Formula  Symmetry  Case  Method  Remark  Result
interstitial H in non-crystalline In-Ti oxide of metal ratio In:Ti = 5:1  -  averaged across sites  HISS  a learned potential made the glass; not checked against measurements; single trapped electrons weren't searched, and may be lower in hybrids  (+1/-1) transition level below the conduction band minimum (only hydride configurations counted for charge -1) -0.57 eV
α-quartz SiO2  P3221  Ge on Si's site next to S on O's site, charge -1, spin 1/2, about C1 symmetry  DD-PBE0 on HSE06 geometries  a lower, rearranged state exists  net unpaired spin on all germanium atoms combined 0.41 electrons; net unpaired spin on all oxygen atoms combined 0.27 electrons; net unpaired spin on all sulfur atoms combined 0.31 electrons; net unpaired spin on all silicon atoms combined 0.01 electrons
aqueous etch step in which HF breaks the Si-O bond of the Ga-silicate cluster SiF3-OGa(OH)2(H2O)  -  3 additional explicit water molecules, 1 M etchant, associative mechanism  LC-ωPBE-D3(BJ)/SMD//B3LYP-D4  this method missed its lab check; includes the metal's uptake of water; the metal may hold too few waters; forms with a further bridge, which can be much lower, were left out  ΔGRC relative to isolated reactants (T = 25 °C) -11.3 kJ/mol; Gibbs free energy of the first transition state (Si-F bond formation) relative to the separated reactants at 25 °C 11.2 kJ/mol; ΔG of the first intermediate (adduct) vs. separated reactants at 25 °C -18.3 kJ/mol; free energy of the hydrogen-transfer transition state TS2 with respect to the isolated reactants at 25 °C -15.3 kJ/mol; ΔG of the second intermediate vs. separated reactants (adduct, 25 °C) -17.0 kJ/mol; ΔG(TS3, Si–O formation) vs. separated reactants at 25 °C 4.5 kJ/mol
aqueous conversion of [Mo(C2H4NO2)(OH)3(H2O)] (distorted octahedral, triplet, ligand bound by 1 amine N and 1 carboxyl O) to [MoO(C2H4NO2)(OH)(H2O)] (trigonal bipyramidal, singlet, ligand bound by 1 amine N and 1 carboxyl O)  -  balanced by liquid water; ligand, in any protonation state: glycinate  PBE0-D3(BJ)/SMD//B3LYP-D4 with no outer waters  not checked against measurements  ΔG⦵ at 25 °C 17.1 kJ/mol
reactant complex of the gas-phase abstraction Mo((CH3)3CN)2(N(CH3)2)2 + OH → Mo(CH3C(CH2)(CH3)N)((CH3)3CN)(N(CH3)2)2 + H2O  -  spin doublet  PBE0-D3(BJ)//ωB97X-D3(BJ)  not checked against measurements  ΔH(298 K) relative to separated reactants -149.1 kJ/mol
a bilayer of α-In2Se3-type In2S3 (fourfold side down) on α-In2Se3-type In2S3 (fourfold side up) sliding from AcBbA BcCaB to AcBbA CaAbC stacking  -  at -4% biaxial strain, sites lettered from the bottom, anions in capitals  rev-vdW-DF2  not checked against measurements; a layer's own planes slip at some shifts, so it may keep its form only by symmetry  lattice constant (fixed at the monolayer value under this strain) 3.735 Å; change in the electrostatic potential offset (upper vacuum plateau minus lower) 10.6 mV; half the magnitude of the change in 2D out-of-plane polarization on switching 0.047 pC/m; maximum interfacial shear stress between the sliding layers 294 MPa
AlP (F-43m) with O on 1.56% of the P sites (3.8×10²⁰ cm⁻³)  -  periodic array of neutral dopants, at the undoped r2SCAN lattice, site symmetry 3m, no spin-orbit coupling  DFT-r2SCAN  not checked against measurements  shift of the valence band maximum on doping, referenced to the host atomic cores -0.008 eV; spectral weight retained by the valence band edge 95 %; O character of the VBM 0.2 %; energy of the minority-spin valence band edge relative to the majority-spin edge 0.004 eV; energy shift of the bottom of the conduction band on doping, with the cores of the host atoms lined up 0.010 eV; CBM spectral weight 86 %
bare α-Al2O3(1-102)  -  Cl atom (bonded to Al of the surface; accepting an H bond from O) of reacted HCl (split into Cl (on Al) and H (on O)), coverage 0.82 per nm²  PBEsol ΔSCF on r2SCAN+rVV10 geometries  its lab check passed, but had no case like this; other products may be lower  Cl 2p3/2 binding energy (referenced to the vacuum level of the adsorbate-free surface, calibrated to one measured line) 203.68 eV
iridium monosilicide (IrSi)  Pnma  magnesium diffusion by exchange with a vacancy, at a Si lattice site with a paired Si vacancy, cell axes ordered b < a < c  RPBE on r2SCAN geometries  not checked against measurements  solute–vacancy binding enthalpy at 0 K (positive when the pair is bound) 0.32 eV
near-interface oxygen vacancy in a-ZrO2/a-SiO2  -  a-ZrO2 side, 2.0 Å from interface 2, site with 3 Zr nearest neighbors  DFT-HSE06  one site in one model; this method missed its lab check  Fermi-contact term A_iso for Zr-91, atom of highest spin density, q = +1 -30.5 MHz
elementary step SiHCl3* → SiCl3* + H* on the Co/Si-terminated CoSi(100) surface precovered by 1.3 iPr-amd nm⁻²  -  1.56 nm² cell, iPr-amd: N,N'-diisopropylacetamidinate  optB88-vdW//rev-vdW-DF2  the same calculation in rev-vdW-DF2 missed its lab check on clean surfaces' barriers; any barrier to entering the layer is left out  transition-state level on the energy profile, with the gas-phase reactant as zero -0.09 eV
rhombohedral Bi2Te3  R-3m  Ru on Bi's site, with the pure elements as reservoirs  rev-vdW-DF2 with HSE06 band edges  not checked against measurements  ΔHf (EF = E_VBM + Eg/2) 1.55 eV; lowest-formation-energy charge state at midgap -1 e
Y-substituted polar orthorhombic HfO2 with Y on 6.25% of cation sites and 1.56% of the O sites vacant to compensate it  -  ε = +1% (biaxial), (111) film, Hf30Y2O63 SQS supercell, uniform P reversal along the tetragonal-mediated path  DFT (LDA)  not checked against measurements; the tetragonal structure is distorted  transition-state energy for polarization switching, relative to the initial polar state 54.8 meV per formula unit; ΔE(reversed − initial), same dopant site occupancy 14.5 meV per formula unit; Ps along c (ΔP/2) 49.7 μC cm⁻²
Nb diffusion in bulk hcp Ru  -  -  DFT-PBEsol  the same calculation in r2SCAN missed its lab check  sum of migration energy and any defect formation energy 5.34 eV
amorphous In-Zn-O with In:Zn = 5:1  -  In atom (bonded to 5 O; to 6 O without the defect; 3.15 Å from the defect) at an O vacancy (charge +2; the missing O was bonded to 4 In; nearest metals In at 2.1 Å, In at 2.4 Å, In at 2.6 Å, In at 3.1 Å and In at 3.1 Å)  DFT-r2SCAN  such values missed their lab check, which had only other elements; a learned potential made the glass  ¹¹⁵In quadrupole coupling C_Q (eQV_zz/h) 340 MHz; quadrupole asymmetry parameter η 0.63
diamond cubic Si  Fd-3m  Al on Si's site next to Zn on Si's site, net spin 1 μB at charge 0 and 0 μB at charge -1  DD-r2SCAN  depends on the cell's size; such barriers missed their lab check, and real ones can be far lower  Marcus barrier for valence-band hole capture by the -1 charge state 0.21 eV
bare W(110)  -  surface W atom (bonded to 10 W, and to F of the adsorbate; 0.1 Å above the adsorbate-free surface's top heavy atom; one of 3 alike) beside intact adsorbed WF6, coverage 0.88 per nm²  PBEsol ΔSCF on r2SCAN+rVV10 geometries  its lab check passed, but had no case like this; at best metastable, as a reacted form is lower  BE(W 4f7/2) relative to the Fermi edge with single-line experimental calibration 31.52 eV; XPS chemical shift of W 4f7/2 from the substrate component 0.13 eV
gas-phase ligand exchange Ru(Me-amd)2(CO)2 + BCl3 → Ru(Me-amd)Cl(CO)2 + BCl2N(C(CH3)(NCH3))(CH3)  -  Me-amd: N,N'-dimethylacetamidinate  ωB97M-V//ωB97X-D3(BJ)  -  Eckart tunnelling factor κ at 100 °C for the highest TS 1; Eckart tunnelling factor κ at 200 °C for the highest TS 1; Eckart tunnelling factor κ at 300 °C for the highest TS 1; Eckart tunnelling factor κ at 400 °C for the highest TS 1
amorphous Ga-Zn-O with Ga:Zn = 5:1  -  O atom (bonded to 3 Ga; 3.75 Å from the defect) at an O vacancy with one H 2.2 Å away (charge -1; as H on metal; the missing O was bonded to 2 Ga and 1 Zn; the metals nearest to the vacant site are Ga at 1.6 Å, Ga at 1.7 Å, Zn at 2.4 Å, Ga at 3.0 Å and Ga at 3.1 Å)  DFT-r2SCAN  such values missed their lab check; a learned potential made the glass; metals trap two of the electrons  C_Q(¹⁷O) 5.35 MHz; quadrupole asymmetry parameter η 0.27
hexacoordinate site on the (01-12) face of GaF3  -  reaction Ga* + TMEDA(g) → Ga(TMEDA)* (TMEDA = tetramethylethylenediamine) at a top Ga atom (originally bonded to 6 F), lateral cell area of 2.01 nm²  rev-vdW-DF2//r2SCAN+rVV10  not checked against measurements  ligand-uptake reaction energy -2.79 eV
beta-trisilicon tetranitride  -  carbon–germanium complex (CSi–GeSi), N↑ − N↓ equivalent to 1 μB at q = -1 and 0 μB at q = -2  DFT-HSE06  -  configuration coordinate displacement ΔQ for the -1/-2 transition 2.26 amu^½ Å; maximum atomic displacement between charge states -1 and -2 0.39 Å
Hf_Se in free-standing monolayer 2H-MoSe2  -  -  r2SCAN+rVV10 with spin–orbit coupling  such values missed their lab check  charge-state transition level (+1/0) referenced to the VBM -0.02 eV; charge-state transition level (+1/0) under the CBM 1.48 eV; ε(+1/0) vs. vacuum -5.50 eV
pristine (111) facet of Ir  -  ordered monolayer of the phosphonic acid C11H23O3P (R-PO(OH)2 → RPO3H* + ½ H2, R = undec-10-enyl), areal density 4.49 nm⁻², 2-molecule supercell  rev-vdW-DF2  not checked against measurements; a thicker slab probably binds a little more strongly  average reaction energy per adsorbate (uncoated surface and gas as reference, negative = favourable) -2.06 eV; grafting energy per unit area from the vapour onto the ungrafted surface (negative = favourable) -9.3 eV/nm²
hydroxylated monoclinic HfO2(-111), with 2.3 terminal OH, 2.3 bridging OH and 2.3 H2O per nm²  -  one impact of a neutral 25 eV Ar atom, incident along the normal, aimed at a point 0.1 Å from the highest Hf atom, on a line that passes 1.78 Å from O 1.0 Å below the top and 0.10 Å from Hf 2.1 Å below the top, slab at 0 K, at the moment of the greatest force on the projectile  r2SCAN molecular dynamics  the total energy wasn't well conserved; one trajectory, not a mean  projectile kinetic energy 1.35 eV
amorphous In-Zn-O with In:Zn = 1:3  -  Zn atom (bonded to 4 O; 2.53 Å from the defect) at interstitial H (charge -1; as H on metal; nearest metals In at 1.8 Å, Zn at 2.5 Å, Zn at 2.6 Å, Zn at 2.7 Å and Zn at 3.2 Å)  DFT-r2SCAN  not checked against measurements; a learned potential made the glass; usually not the lowest form at this charge; without the cell's charged background, about 0.2 eV higher per unit of positive charge; with the core hole its sign may differ  initial-state Zn 1s binding energy relative to the average for zinc in the defect-free film -0.33 eV; Zn 1s binding energy shift in the initial-state approximation, relative to the same atom without the defect -0.43 eV
dissociation step H2(a) → 2 H(a) over Rh(111) with an adlayer of 7.9 NH per nm²  -  simulation cell of 1.01 nm² in the surface plane  rev-vdW-DF2  this method missed its lab check on clean surfaces' barriers; the layer rearranges into a higher form than its reference, and a lower one may exist  forward activation barrier from the adsorbed reactant 0.34 eV; reverse activation barrier from the separately adsorbed products 0.38 eV; transition-state level on the energy profile, with the gas-phase reactant as zero 0.24 eV
interstitial O near the interface of SiO2 on 4H-SiC(1-100)  -  0.0 Å into the 4H-SiC from interface 2, bonded to 1 C + 1 Si at charge +1, bonded to 2 Si at charge -2, Fermi level at the VBM of 4H-SiC, against O2 molecules  HISS  one site in one model; its rebonding leaves an atom further out short of a bond; its depth differs with its charge; not checked against measurements  defect formation energy E_f for q = -1 2.65 eV
titanium disilicide (TiSi2)  Fddd  random distribution of Ga on the Si sublattice, concentration 18% on the silicon sublattice, 11.9 per 100 sites overall  r2SCAN on PBEsol geometries  -  rough proportion of the projected density of states (PDOS) at the Fermi energy due to titanium 78 %; rough proportion of the projected density of states (PDOS) at the Fermi energy due to silicon 13 %; rough proportion of the projected density of states (PDOS) at the Fermi energy due to gallium 9 %
ordered Hf0.5Zr0.5O2  Pc  aluminum–nitrogen complex (AlZr–NO), polar orthorhombic phase, Hf and Zr in alternate (001) planes, charge +1, spin 1/2, on the O site with 1 Hf and 2 Zr at a mean 2.11 Å, about C1 symmetry, nucleus: N with 1 O at 1.41 Å, 1 Al at 1.93 Å and 1 Hf at 2.34 Å, part of the defect and with the most spin  r2SCAN on HSE06 geometries  in a test radical the isotropic part was over 25% off the all-electron value  a_iso(¹⁴N) 59.5 MHz; axial part b of the ¹⁴N hyperfine interaction (A∥ = a_iso + 2b) 42.5 MHz
the aqueous cleavage of the Ti-O bond of Ti(OSiH3)2(OH)-OSiH3 (a cluster model of a silicate of Ti) by H2O2 (keeping its O-O bond)  -  3 further explicit waters, etchant at 1 mol/L, a path on which the metal first binds the new group  ωB97M-V/SMD//B3LYP-D4  this method missed its lab check; includes the metal's uptake of water; the metal may hold too few waters; forms with a further bridge, which can be much lower, were left out  ΔGRC relative to isolated reactants (T = 25 °C) 15.7 kJ/mol; Gibbs free energy of the first transition state (Ti-O bond formation) relative to the separated reactants at 25 °C 31.0 kJ/mol; free energy of intermediate 1 (bond not yet cleaved, new ligand other than water bound to the metal) at 25 °C with respect to the separated reactants 26.6 kJ/mol; G_rel of the 2nd TS (3 H transfers, T = 25 °C, zero at isolated reactants) 44.8 kJ/mol; G(INT2) − G(separated reactants) at 25 °C (bond intact, new non-aqua ligand on the metal) 0.0 kJ/mol; ΔG(separated reactants → TS3) at 25 °C with 2 H transfers in TS3 17.4 kJ/mol
amorphous GeSe  -  reaction Ge-Se + CH3OH → Ge-OCH3 + H-Se of one molecule with one Ge-Se bond, at one 2.42 Å bond picked as typical, with the attacked Ge bonded to 3 Se and 1 Ge, and the leaving Se to 2 Ge at an angle of 93° to the bond  r2SCAN on r2SCAN+rVV10 geometries  not checked against measurements; a learned potential made the glass  energy of the molecular precursor state relative to the gas-phase molecule plus the empty glass 1.45 eV
indium gallium zinc oxide (InGaZnO4)  P2/m  aluminum–vacancy complex (AlZn–VGa), cation-ordered structure, total magnetic moment 1 μB for q = +1 and 0 μB for q = 0  DFT-r2SCAN  one charge is never the lowest (negative U); the spin is unsure; such barriers missed their lab check, and real ones can be far lower  classical activation energy for electron capture at charge +1, from the CC diagram 0.01 eV